First-principles data

* (110)-oriented ScZrPtPd surface (F4̄3m, cubic), thickness t = 7.0 Å: DFT (r2SCAN) surface energy 1.30 J/m²
* CsGaBr4 (Pnma), (100) surface, 12.2 Å film: PBEsol+SOC surface energy 0.06 J/m²
* α-RuP4 (P21/c), (010) surface, 4.7 Å film: PET-MAD-S 1.6 (machine-learned potential) surface energy 1.53 J/m²
* (001)-oriented TiVO₄ surface (C2/m, monoclinic), thickness t = 12.3 Å: DFT (r2SCAN) surface energy 0.79 J/m²
* (001)-oriented Y₄ScAs₅ surface (I4/m, tetragonal), thickness t = 8.5 Å: DFT (LDA) (remark: doubtful: it includes the strain energy of another functional's geometry) surface energy 0.89 J/m²
* (100)-oriented DyMn₂Ge₂ surface (I4/mmm, tetragonal), thickness t = 3.9 Å: PBEsol+SOC surface energy 1.79 J/m²
* (100)-oriented BaInAs surface (Pnma, orthorhombic), thickness t = 7.8 Å: PET-OMat-S (machine-learned potential) surface energy 0.59 J/m²
* (100)-oriented CdSn₄Se₅ surface (I4/m, tetragonal), thickness t = 14.0 Å: WC (remark: doubtful: it includes the strain energy of another functional's geometry) surface energy 0.47 J/m²
* (001)-oriented MgLa₂ surface (Cmcm, orthorhombic), thickness t = 5.7 Å: r2SCAN+SOC (remark: doubtful: it includes the strain energy of another functional's geometry) surface energy 0.76 J/m²
* (112̄0)-oriented BaRhTeO₆ surface (P312, trigonal), thickness t = 7.8 Å: MACE-MPA-0 (machine-learned potential) surface energy 0.96 J/m²
* Pt3PdNi4 (P4mm), (110) surface, 3.8 Å film: DFT-PBEsol surface energy 2.36 J/m²
* (001)-oriented ZrMoSi surface (Pnma, orthorhombic), thickness t = 12.3 Å: MS-B86bl (remark: doubtful: it includes the strain energy of another functional's geometry) surface energy 2.47 J/m²
* (100)-oriented SrAgZnSi₂ surface (I4̄m2, tetragonal), thickness t = 4.3 Å: DFT-PBEsol surface energy 1.04 J/m²
* (100)-oriented YTaN₂O surface (Pnma, orthorhombic), thickness t = 11.4 Å: r2SCAN+D3(BJ)-ATM surface energy 1.82 J/m²
* (110)-oriented CdZnTe₂ surface (Pmc2₁, orthorhombic), thickness t = 7.7 Å: PBEsol+D3(BJ) (remark: doubtful: it includes the strain energy of another functional's geometry) surface energy 0.45 J/m²
* (001)-oriented Ca₂RhN₂ surface (I4/mmm, tetragonal), thickness t = 6.1 Å: DFT (LDA) (remark: doubtful: it includes the strain energy of another functional's geometry) surface energy 1.04 J/m²
* (100)-oriented CaAg₂SiSe₄ surface (I222, orthorhombic), thickness t = 14.1 Å: DFT (r2SCAN) (remark: doubtful: the cells may differ in a second way, such as a distortion that only some of them made, so their differences needn't come from the stated change) surface energy 0.29 J/m²
* (112̄0)-oriented PbAl₂ZrO₆ surface (P3̄m1, trigonal), thickness t = 6.9 Å: hybrid DFT (HSE06) surface energy 0.40 J/m²
* VPd6Cu5 (Cmmm), (010) surface, 5.8 Å film: PET-OMat-S (machine-learned potential) surface energy 1.49 J/m²
* (110)-oriented MgPtPdAl surface (F4̄3m, cubic), thickness t = 4.4 Å: mBEEF (remark: doubtful: it includes the strain energy of another functional's geometry) surface energy 1.27 J/m²
* Zn5STe4 (Imm2), (100) surface, 4.2 Å film: hybrid DFT (HSE06) surface energy 0.21 J/m²
* (101̄0)-oriented K₅LiSb₂ surface (R3̄m, rhombohedral), thickness t = 8.6 Å: hybrid DFT (HSE06) (remark: doubtful: it includes the strain energy of another functional's geometry) surface energy 0.34 J/m²
* (110)-oriented Mg₂STe surface (I4̄2d, tetragonal), thickness t = 10.7 Å: TPSS (remark: doubtful: it includes the strain energy of another functional's geometry) surface energy 0.43 J/m²
* CuGe (P63/mmc), (11-20) surface, 11.3 Å film: DFT (r2SCAN) surface energy 1.06 J/m²
* Ti2In (P63/mmc), (11-20) surface, 9.4 Å film: SevenNet-0 (machine-learned potential) surface energy 1.37 J/m²
* (100)-oriented Li₃ClI₂ surface (Imm2, orthorhombic), thickness t = 8.6 Å: DFT-PBEsol surface energy 0.16 J/m²
* (001)-oriented ScPtGe surface (Pnma, orthorhombic), thickness t = 3.7 Å: r2SCAN+SOC (remark: doubtful: it includes the strain energy of another functional's geometry) surface energy 1.62 J/m²
* Au2Al (Cmc21), (010) surface, 17.7 Å film: hybrid DFT (HSE06) (remark: doubtful: it includes the strain energy of another functional's geometry) surface energy 1.19 J/m²
* (110)-oriented half-Heusler VRuSb surface, thickness t = 8.4 Å: HISS (remark: doubtful: it includes the strain energy of another functional's geometry) surface energy 1.89 J/m²
* (001)-oriented AgIn₄ surface (I4/m, tetragonal), thickness t = 4.9 Å: DFT (r2SCAN) surface energy 0.43 J/m²
* CmO2 (Fm-3m), (111) surface, 9.3 Å film: DFT-PBEsol surface energy 0.81 J/m²
* (100)-oriented Sc₅Al₃ surface (I4/mmm, tetragonal), thickness t = 6.5 Å: DFT-PBEsol surface energy 1.39 J/m²